DFT results

We ran DFT-PBEsol on the (0 0 1) PbFCl-type NdSF surface (thickness t = 20.4 Å) and found that its avg. NN distance rNN is 2.616 Å, its geometric slab thickness excluding atomic radii is 18.53 Å and its closest atom–atom distance is 2.493 Å.
We ran DFT-PBEsol on substitutional ruthenium on the silicon site in D03 triiron silicide (site fraction 1/8) and found that its energy of substitution is 2.6 eV.
When the (0 0 1) Cd2CuP2O8 surface (P-1, triclinic) (thickness t = 13.0 Å) is calculated with DFT-PBEsol, the surface energy per unit area is 0.4 J/m2.
When substitutional sodium on the potassium site in dipotassium tritelluride (K2Te3) (Pnma, orthorhombic) (site fraction 1/24) is calculated with PET-OMAD-S (machine-learned potential) (remark: doubtful: it relaxed to a cell whose proportions differ from the given one's by over 8%), the energy of substitution is 0.5 eV.
When a neutral magnesium monovacancy in ordered Mg0.5Zn0.5Sc (P4/mmm, tetragonal) (32 atoms per supercell, pure elements as reference) is calculated with GAM (remark: doubtful: it includes the strain energy of another functional's geometry), the ΔEf is 2.4 eV.
When substitutional sulfur on the selenium site in MgCd2SeTe2 (C2, monoclinic) (site fraction 1/4) is calculated with DFT-PBEsol, the calculated largest Eg near the Fermi energy is 0.387 eV and the calculated energy separation between the highest filled and lowest empty states is 0.387 eV.
When substitutional silver on the platinum site (6-fold site) in Y6Pt13Ga4 (Im-3m, cubic) (site fraction 1/26) is calculated with DFT-PBEsol, the average DOS within approximately ±0.4 eV of the Fermi level is 0.422 states/eV per atom.
We ran DFT-PBEsol on the (1 1 0) TiVO4 surface (C2221, orthorhombic) (thickness t = 13.8 Å) and found that its net spin moment is 0.2 μB per atom.
When Ti4Ga2CN (P-3m1, trigonal) is calculated with DFT-HSE06, the average DOS within approximately ±0.4 eV of the Fermi level is 0.298 states/eV per atom.
When substitutional chromium on the sulfur site (site 3 of 3) in titanium trisulphide (TiS3) (P21/m, monoclinic) (site fraction 1/24) is calculated with r2SCAN+rVV10, the unit cell dimension a is 5.131 Å, the b is 3.376 Å, the length of lattice vector c is 8.702 Å, the mean dopant-site bond length (CN = 4) is 2.267 Å and the per-atom volume change ΔV/V0 is 0.345 %.
When the (11-20) ordered Hg0.5Zn0.5S surface (R3m, rhombohedral) (thickness t = 5.9 Å) is calculated with DFT-HSE06, the ionization potential (IP) is 6.4 eV.
When a (11-20)-oriented surface of nickel monotelluride (NiTe) (R3m, rhombohedral) (thickness t = 20.7 Å) is calculated with optB88-vdW, the electron work function is 4.7 eV.